First-principles data

## CdAgCu (Imma, no. 74), +1% biaxial strain in the (010) plane
MACE-MPA-0 (machine-learned potential) results
energy relative to the unstrained cell: 1.080 meV/atom
mean in-plane stress, positive in tension: 0.989 GPa

## NiWO₄ (P2/c, no. 13), -3.6% uniaxial strain along [001]
DFT-r2SCAN results
electron effective mass: 1.19 m_e

## Mg₂OS (P-6m2, no. 187), at 10 GPa
DFT-PBE results
volume: 13 Å³/atom

## Sn4S4SeTe3 (R3m)
DFT-PBEsol results
formation energy: -0.3 eV/atom

## SnSi₃O₈ (C2/m, no. 12), -2% uniaxial strain along [010]
DFT-PBE results
volume: 9 Å³/atom

## InAgTe₂ (P-42₁m, no. 113)
DFT-PBE results
remark: doubtful
density of states within about 0.2 eV of the Fermi level: 0.274 states/eV per atom

## Sc₂Se₂Te (R-3m, no. 166)
rVV10 results
formation energy: -1.5 eV/atom

## Fe₂Co₃Ni₃ (P4mm, no. 99)
EAM (force field) results
volume: 11 Å³/atom

## AgNO₃ (R-3c, no. 167)
DFT-PBE results
hole mass (harmonic mean over directions): 2.329 m_e

## PbGeO₂ (P4/nmm, no. 129)
DFT-r2SCAN results
electron effective mass: 0.38 m_e

## MoReS₄ (P-6m2, no. 187)
PBEsol+D3(BJ)-ATM results
volume: 16 Å³/atom

## YGaO3 (R3c)
DFT-PBE results
lowest optical phonon at the zone centre (negative if imaginary): 154.1 cm⁻¹